Calculated properties

AcAgOSe in No. 129 | r2SCAN+D3(BJ) | reciprocal of the direction-averaged inverse hole effective mass 0.468 m₀